Calculated properties

Formula; Space group; System; Theory; Result
Ac2PaNpN6; P21/c; -; r2SCAN meta-GGA; "number of 6d electrons per actinium atom in filled states 1.2; centroid of the occupied Ac 6d PDOS (E_VBM = 0) -2.62 eV; number of 5f electrons per actinium atom in filled states 0.4; centroid of the occupied Ac 5f PDOS (E_VBM = 0) -2.24 eV; number of 6d electrons per protactinium atom in filled states 1.9; centroid of the occupied Pa 6d PDOS (E_VBM = 0) -3.16 eV"
AlPt6Y; P4/mmm, No. 123; -; r2SCAN meta-GGA; "400–700 nm absorption cross section per volume of a sphere in water in the small-particle limit 11 μm²/μm³; 700–1350 nm absorption cross section per volume of a sphere in water in the small-particle limit 4.4 μm²/μm³"
ZrIrCu; Cmcm; -; r2SCAN meta-GGA; "electric field gradient Vzz at Zr 5.84 ×10²¹ V/m²; EFG asymmetry parameter η at the Zr site 0.22; modulus of the zirconium nuclear quadrupole coupling e²Qq/h 24.9 MHz; highest Zr NQR frequency 7.39 MHz; electric field gradient Vzz at Cu 4.60 ×10²¹ V/m²; EFG asymmetry parameter η at the Cu site 0.11"
Al8CuIr2; Immm, No. 71; -; r2SCAN meta-GGA; "nearest-neighbour bond length d(Cu–Al) 2.48 angstrom; nearest-neighbour bond length d(Ir–Al) 2.57 angstrom"
Ba2HfMnSe5; Cmc2_1, No. 36; -; HSE06 hybrid DFT; calculated VBM–CBM gap 1.46 eV
Ag2Ca6Ni; P2_1/c, No. 14; -; r2SCAN meta-GGA; "electric field gradient Vzz at Ni 0.95 ×10²¹ V/m²; EFG asymmetry parameter η at the Ni site 0.44; modulus of the nickel nuclear quadrupole coupling e²Qq/h 3.72 MHz; highest Ni NQR frequency 1.92 MHz; electric field gradient Vzz at Ag 3.35 ×10²¹ V/m²; EFG asymmetry parameter η at the Ag site 0.58"
As5Ca8I; I-4, No. 82; -; r2SCAN+rVV10; "elastic modulus c11 92.5 GPa; elastic modulus c12 21.7 GPa; elastic modulus c13 20.0 GPa; elastic modulus c33 102 GPa; elastic modulus c44 26.9 GPa; elastic modulus c66 22.2 GPa"
Al8Cr4Tb; I4/mmm, No. 139; -; r2SCAN meta-GGA; "modulus of elasticity in shear 86.4 GPa; Young modulus 200 GPa; Poisson ratio 0.16; density 4.59 g/cm3; incompressibility K 97.6 GPa; universal anisotropy factor AU 0.07"
Nb2O7Tl4; P-3m1, No. 164; -; r2SCAN+rVV10 shifted to the HSE06 gap; "refractive index in the long-wavelength limit 2.18; ion-clamped dielectric constant 4.76; n at 589 nm 2.27; long-wavelength birefringence 0.094; birefringence Δn at 589 nm 0.114; constringence 18"
strontium pyrotantalate (Sr2Ta2O7); Fd-3m, No. 227; -; r2SCAN meta-GGA; "average QTAIM charge of Sr 1.60 e; average QTAIM charge of Ta 3.06 e; average QTAIM charge of O -1.33 e"
CeMoN3; Pnma, No. 62; -; r2SCAN meta-GGA; "plasma frequency 3.09 eV; root-mean-square Fermi velocity 2.93 ×10⁵ m/s; ρ0λ product 16.3 ×10⁻¹⁶ Ω m²; smallest principal plasma frequency 2.93 eV; highest plasma frequency ωp in any direction 3.20 eV; electrical resistivity times electron mean free path (ρ·λ) for transport along the best axis 15.6 ×10⁻¹⁶ Ω m²"
Ge2InPd8; C2/m, No. 12; -; r2SCAN meta-GGA; "ħω_p (intraband, unscreened) 4.51 eV; lowest of the three principal unscreened plasma energies 4.13 eV; plasmonic figure of merit −ε′/ε″ at 633 nm 0.46; solar energy absorption of an opaque layer 37 %; VLT (10 nm film) 32 %; spectral extent of optical hyperbolicity 0.00 eV"
Cu2MnSb; P4/mmm; 121Sb Mössbauer spectrum; r2SCAN meta-GGA; "Sb Mössbauer isomer shift with respect to InSb 1.16 mm/s; Sb Mössbauer quadrupole coupling constant e²qQ -4.28 mm/s; electric field gradient Vzz at Sb 9.77 ×10²¹ V/m²; EFG asymmetry parameter η at the Sb site 0.00"
Cs2PbS4Sn2; C2/m, No. 12; -; r2SCAN+rVV10; CBM effective mass 0.57 m_e
BaCl6PuTl; Cc, No. 9; -; r2SCAN+U; "average QTAIM charge of Tl 0.79 e; average QTAIM charge of Ba 1.65 e; average QTAIM charge of Pu 2.05 e; average QTAIM charge of Cl -0.75 e"
C38H38O4; P-1, No. 2; -; r2SCAN+rVV10 shifted to the HSE06 gap; "principal index of refraction at λ = 589 nm with vibration direction 17° from c 1.64; refractive index at 589 nm in a direction 48° from the b axis 1.91; principal refractive index at 589 nm (38° from a) 1.98"
Mg4MnO5; C2/m; -; r2SCAN+U; "⟨V_Bader⟩(Mg) 4.5 Å³; ⟨V_Bader⟩(Mn) 9.2 Å³; ⟨V_Bader⟩(O) 13.9 Å³"
Br8Fe2RbSn; P1, No. 1; -; r2SCAN+U+rVV10; "electric field gradient Vzz at Rb 1.54 ×10²¹ V/m²; EFG asymmetry parameter η at the Rb site 0.85; modulus of the rubidium nuclear quadrupole coupling e²Qq/h 4.97 MHz; highest Rb NQR frequency 2.77 MHz; electric field gradient Vzz at Sn -7.98 ×10²¹ V/m²; EFG asymmetry parameter η at the Sn site 0.56"
Ca7N9Si2Ta; P2_1/m, No. 11; -; r2SCAN meta-GGA; "density-of-states mass of conduction electrons 0.90 m_e; conduction band effective density of states Nc at 300 K 2.1e+19 per cm³; CB1–CB2 separation 0.35 eV; hole effective mass mp* 1.3 m_e; hole DOS effective mass 3.1 m_e; NV (300 K) 1.4e+20 per cm³"
ordered Mg0.5Zn2.5Zr2; P4/mmm, No. 123; -; r2SCAN meta-GGA; "real part of the relative permittivity at 633 nm 1.5; imaginary part of the dielectric constant at a wavelength of 633 nm 25"
MnRhTaTi; P4mm, No. 99; -; r2SCAN meta-GGA; "average QTAIM charge of Ti 1.33 e; average QTAIM charge of Ta 0.86 e; average QTAIM charge of Mn -0.83 e; average QTAIM charge of Rh -1.36 e"
FeGa2PdRh4; P4/mmm, No. 123; -; HSE06 hybrid DFT; calculated VBM–CBM gap 0.00 eV
Ga4PtSr2Zn3; P-4m2, No. 115; -; r2SCAN meta-GGA; "plasma frequency 5.44 eV; root-mean-square Fermi velocity 7.42 ×10⁵ m/s; ρ0λ product 12.9 ×10⁻¹⁶ Ω m²; smallest principal plasma frequency 3.81 eV; highest plasma frequency ωp in any direction 6.10 eV; electrical resistivity times electron mean free path (ρ·λ) for transport along the best axis 10.1 ×10⁻¹⁶ Ω m²"
Ba2NPtSb; P4/mmm, No. 123; -; r2SCAN+rVV10; "400–700 nm absorption cross section per volume of a sphere in water in the small-particle limit 20 μm²/μm³; 700–1350 nm absorption cross section per volume of a sphere in water in the small-particle limit 3.4 μm²/μm³"
Ag4Al5La2; Fmmm, No. 69; -; r2SCAN meta-GGA; cell volume per atom 21.1 Å³ per atom
BSTa; P-3m1, No. 164; -; r2SCAN+rVV10; "ε2 at 0.5 eV excluding the intraband (Drude) term 27; ε2 at 0.75 eV excluding the intraband (Drude) term 29; ε2 at 1 eV excluding the intraband (Drude) term 22; ε2 at 1.25 eV excluding the intraband (Drude) term 13; ε2 at 1.5 eV excluding the intraband (Drude) term 6.6; ε2 at 2 eV excluding the intraband (Drude) term 8.1"
AlAs3Ni12; P4/mmm, No. 123; -; r2SCAN meta-GGA; "real part of the relative permittivity at 633 nm -15; imaginary part of the dielectric constant at a wavelength of 633 nm 27"
layered FFeNa2O4P; -; -; r2SCAN+U; E_form -2.46 eV/atom
RbLi2Br2Cl; Cmcm; -; r2SCAN+rVV10; E_form -1.91 eV/atom
thulium orthochromite (TmCrO3); Pnma, No. 62; -; r2SCAN+U; μ_net without 4f moments 0.00 μB per formula unit
Mo2N6Y3; I4/mmm, No. 139; -; r2SCAN meta-GGA; "450 nm reflectance 35 %; 550 nm reflectance 24 %; 633 nm reflectance 19 %; 650 nm reflectance 19 %"
AuSe2Y; Ima2, No. 46; -; r2SCAN meta-GGA; "density-of-states mass of conduction electrons 0.91 m_e; conduction band effective density of states Nc at 300 K 2.2e+19 per cm³; CB1–CB2 separation 0.15 eV; hole effective mass mp* 0.42 m_e; hole DOS effective mass 1.0 m_e; NV (300 K) 2.6e+19 per cm³"